Computed values

With HISS, we obtain for an O vacancy in amorphous In-Ga-Zn oxide (In:Ga:Zn = 2:1:1) (171-atom sample no. 3) (remark: a learned potential made the glass; not checked against measurements; the highest saddle's energy is only estimated) a minimax barrier for long-range diffusion starting at the lowest-energy site, charge state +2 of 1.55 eV.